Calculated properties

Zn2Ga2Al3 [C2/m, no. 12] / r2SCAN / imaginary part of the interband dielectric function at 3 eV 7.3 / imaginary part of the interband dielectric function at 5 eV 1.3
ScNi4Ir [F-43m, no. 216] / r2SCAN / imaginary part of the interband dielectric function at 0.5 eV 70 / imaginary part of the interband dielectric function at 0.75 eV 75 / imaginary part of the interband dielectric function at 1 eV 57 / imaginary part of the interband dielectric function at 1.25 eV 45 / imaginary part of the interband dielectric function at 1.5 eV 42 / imaginary part of the interband dielectric function at 2 eV 23
Zr5Ge3P [P6_3/mcm, no. 193] / r2SCAN / imaginary part of the interband dielectric function at 0.5 eV 36 / imaginary part of the interband dielectric function at 0.75 eV 30 / imaginary part of the interband dielectric function at 1 eV 31 / imaginary part of the interband dielectric function at 1.25 eV 25 / imaginary part of the interband dielectric function at 1.5 eV 22 / imaginary part of the interband dielectric function at 2 eV 22
TaNb2In [P4/mmm, no. 123] / r2SCAN / imaginary part of the interband dielectric function at 0.5 eV 41 / imaginary part of the interband dielectric function at 0.75 eV 34 / imaginary part of the interband dielectric function at 1 eV 34 / imaginary part of the interband dielectric function at 1.25 eV 38 / imaginary part of the interband dielectric function at 1.5 eV 36 / imaginary part of the interband dielectric function at 2 eV 25
TiAu4Al [Cmmm, no. 65] / r2SCAN / imaginary part of the interband dielectric function at 0.5 eV 18 / imaginary part of the interband dielectric function at 0.75 eV 21 / imaginary part of the interband dielectric function at 1 eV 26 / imaginary part of the interband dielectric function at 1.25 eV 26 / imaginary part of the interband dielectric function at 1.5 eV 30 / imaginary part of the interband dielectric function at 2 eV 23
YScPdAg [P4mm, no. 99] / r2SCAN / imaginary part of the interband dielectric function at 0.5 eV 43 / imaginary part of the interband dielectric function at 0.75 eV 20 / imaginary part of the interband dielectric function at 1 eV 13 / imaginary part of the interband dielectric function at 1.25 eV 10 / imaginary part of the interband dielectric function at 1.5 eV 7.8 / imaginary part of the interband dielectric function at 2 eV 7.7
Sc8NSe3S3 [R-3m, no. 166] / r2SCAN / imaginary part of the interband dielectric function at 0.5 eV 58 / imaginary part of the interband dielectric function at 0.75 eV 46 / imaginary part of the interband dielectric function at 1 eV 31 / imaginary part of the interband dielectric function at 1.25 eV 22 / imaginary part of the interband dielectric function at 1.5 eV 15 / imaginary part of the interband dielectric function at 2 eV 9.7
Pd2PtGe [Fmmm, no. 69] / r2SCAN / imaginary part of the interband dielectric function at 3 eV 15 / imaginary part of the interband dielectric function at 5 eV 7.6
ScMgPt6 [P4/mmm, no. 123] / r2SCAN / imaginary part of the interband dielectric function at 0.5 eV 40 / imaginary part of the interband dielectric function at 0.75 eV 38 / imaginary part of the interband dielectric function at 1 eV 32 / imaginary part of the interband dielectric function at 1.25 eV 28 / imaginary part of the interband dielectric function at 1.5 eV 26 / imaginary part of the interband dielectric function at 2 eV 21
CaAgIn3 [P2_1/m, no. 11] / r2SCAN / imaginary part of the interband dielectric function at 0.5 eV 70 / imaginary part of the interband dielectric function at 0.75 eV 44 / imaginary part of the interband dielectric function at 1 eV 35 / imaginary part of the interband dielectric function at 1.25 eV 40 / imaginary part of the interband dielectric function at 1.5 eV 39 / imaginary part of the interband dielectric function at 2 eV 27
AgCu2TiS4 [I-42m] / r2SCAN / imaginary part of the interband dielectric function at 3 eV 13 / imaginary part of the interband dielectric function at 5 eV 2.9
Sc6Ir2Ga [Immm, no. 71] / r2SCAN / imaginary part of the interband dielectric function at 0.5 eV 60 / imaginary part of the interband dielectric function at 0.75 eV 42 / imaginary part of the interband dielectric function at 1 eV 40 / imaginary part of the interband dielectric function at 1.25 eV 34 / imaginary part of the interband dielectric function at 1.5 eV 26 / imaginary part of the interband dielectric function at 2 eV 18
Tb2Mg3Ni2 [Cmmm] / r2SCAN / imaginary part of the interband dielectric function at 3 eV 9.8 / imaginary part of the interband dielectric function at 5 eV 3.2
Y2PdAl [Fm-3m, no. 225] / r2SCAN / imaginary part of the interband dielectric function at 0.5 eV 40 / imaginary part of the interband dielectric function at 0.75 eV 17 / imaginary part of the interband dielectric function at 1 eV 9.5 / imaginary part of the interband dielectric function at 1.25 eV 9.7 / imaginary part of the interband dielectric function at 1.5 eV 12 / imaginary part of the interband dielectric function at 2 eV 11
Zr2NiC [Cmcm, no. 63] / r2SCAN / imaginary part of the interband dielectric function at 0.5 eV 36 / imaginary part of the interband dielectric function at 0.75 eV 25 / imaginary part of the interband dielectric function at 1 eV 18 / imaginary part of the interband dielectric function at 1.25 eV 18 / imaginary part of the interband dielectric function at 1.5 eV 17 / imaginary part of the interband dielectric function at 2 eV 20
ZrPdAl [P-62m] / r2SCAN / imaginary part of the interband dielectric function at 3 eV 13 / imaginary part of the interband dielectric function at 5 eV 11
Zr2ZnSi2 [C2/m] / r2SCAN / imaginary part of the interband dielectric function at 3 eV 16 / imaginary part of the interband dielectric function at 5 eV 12
YbAl2Ge2 [P-3m1, no. 164] / r2SCAN / imaginary part of the interband dielectric function at 3 eV 23 / imaginary part of the interband dielectric function at 5 eV 13
SmPtSn [Pnma, no. 62] / r2SCAN / imaginary part of the interband dielectric function at 3 eV 10 / imaginary part of the interband dielectric function at 5 eV 9.2
YMg3Zn8 [R3m, no. 160] / r2SCAN / imaginary part of the interband dielectric function at 3 eV 12 / imaginary part of the interband dielectric function at 5 eV 3.4
YAuSi3 [P2/m, no. 10] / r2SCAN / imaginary part of the interband dielectric function at 3 eV 19 / imaginary part of the interband dielectric function at 5 eV 9.6
β-tungsten diphosphide / r2SCAN / imaginary part of the interband dielectric function at 3 eV 14 / imaginary part of the interband dielectric function at 5 eV 20
Ti2AgZn [P4/mmm, no. 123] / r2SCAN / imaginary part of the interband dielectric function at 0.5 eV 57 / imaginary part of the interband dielectric function at 0.75 eV 47 / imaginary part of the interband dielectric function at 1 eV 26 / imaginary part of the interband dielectric function at 1.25 eV 20 / imaginary part of the interband dielectric function at 1.5 eV 17 / imaginary part of the interband dielectric function at 2 eV 17
Y4Co3Al16 [P4/mmm] / r2SCAN / imaginary part of the interband dielectric function at 0.5 eV 34 / imaginary part of the interband dielectric function at 0.75 eV 35 / imaginary part of the interband dielectric function at 1 eV 41 / imaginary part of the interband dielectric function at 1.25 eV 28 / imaginary part of the interband dielectric function at 1.5 eV 29 / imaginary part of the interband dielectric function at 2 eV 24